When Ti₄Co₃CaO₁₂ (space group R3, no. 146) is calculated with r²SCAN+U (remark: without LO-TO splitting), the highest Γ-point phonon frequency is 762 cm-1.

When titanium dioxide (TiO₂) (space group C2/m, no. 12) is calculated with DFT-r2SCAN, the volumetric mass density is 3.50 g/cm^3, the energy above the convex hull of competing phases is 38 meV per atom and the cohesive energy E_c is 6.74 eV per atom. When TiO2 (phase not stated) is measured, the cohesive energy is 6.62 eV per atom (experimental atomization energy). When TiO2 (rutile, P42/mnm) is measured, the density is 4260 kg/m³ (298 K).

When MgCuF₄ (space group C2/m, no. 12) is calculated with r²SCAN+U, the max. atomic moment is 0.82 μ_B, the magnetization is 0.00 T and the energy change from FM to the most stable non-FM ordering is -1.1 meV per magnetic atom.

We ran r²SCANh on Zn₃MgSi₃As₆S (space group R3, no. 146) and found that its theoretical minimum direct band gap is 2.53 eV, its theoretical E_g^SOC is 2.25 eV, its volumetric mass density is 4.30 g/cm^3 and its energy above the convex hull of competing phases is 46 meV per atom.

We ran r²SCAN+rVV10 on In₃As₂P (space group Imm2, no. 44) and found that its shear modulus G is 30 GPa and its elastic modulus is 78 GPa.

We ran DFT-r2SCAN on NiMn₃Nb₂ (space group P6₃/mmc, no. 194) and found that its max. atomic moment is 2.99 μ_B, its magnetization is 0.00 T, its abs((N_↑ − N_↓)/(N_↑ + N_↓)) at E_F is 0.00 % and its energy change from FM to the most stable non-FM ordering is -49 meV per magnetic atom.

When Pb₄Mg₂Sc₃Li₃ (space group P4̄3m, no. 215) (temperature: 300, grain: 50) is calculated with Boltzmann equation in PET-MAD, on a structure that the potential relaxed and DFT didn't, the wave-like tunneling fraction of κ_L at room temperature from the Boltzmann transport equation with a machine learning potential is 1.71 %, the four-phonon scattering fraction for heat-carrying phonons at room temperature (BTE, MLIP) is 18.0 %, the phonon mean-free-path at a normalised accumulated thermal conductivity of 0.5 at room temperature (Peierls–Boltzmann equation, ML interatomic potential) is 204.5 nm, the κ_lat (a axis, 300 K, MLIP-BTE) is 6.61 W/m·K, the κ_lat along the b axis at room temperature from the phonon Boltzmann equation with a machine-learned potential is 6.61 W/m·K and the phonon thermal conductivity along the c axis at room temperature from the BTE with an ML potential is 6.61 W/m·K.

We ran DFT-r2SCAN on SmOF (space group R-3m) and found that its E_form is -4.2 eV per atom.

We ran DFT-r2SCAN on Sn₃Cd₂Cu₁₃ (space group I4̄m2, no. 119) and found that its V/N is 14 A^3/atom.

We ran DFT-r2SCAN on Zn₂NiSr₂As₃ (space group P6₃/mmc, no. 194) and found that its V/N is 22 A^3/atom.

We ran DFT (LDA) on Pd3Se4 (space group C2/m) and found that its V/N is 18 A^3/atom.

We ran DFT-r2SCAN on Ni₈LaSr₂CsP₈ (space group P4/nmm, no. 129) and found that its total magnetic moment per atom is 0.0 Bohr magnetons per atom.